At the r²SCAN level, the neutral iron self-interstitial (Fe_i) in RbFeS2O8 (space group P-3) (36-atom host supercell) (remark: not the ground state) shows a theoretical max. energy gap near EF of 1.721 eV. According to HSE06, Cl substituting for Te in Ge4Se3Te (space group Pmn21) (1 in 4) has a theoretical max. energy gap near EF of 0.845 eV and a theoretical E_LUMO − E_HOMO of 0.000 eV.